Task: estimate the B3LYP-D4/C-PCM with 12 explicit outer waters result for the [Cu(C2H3N)(H2O)4]²⁺ complex in water (square pyramidal, doublet, ligand bound by 1 N; ligand, in any protonation state: acetonitrile).
Answer: mean bond length from Cu to the ligand's N 1.993 Å, mean bond length from Cu to water 2.095 Å, number of hydrogen bonds donated to the outer waters 8 and number of hydrogen bonds accepted from the outer waters 3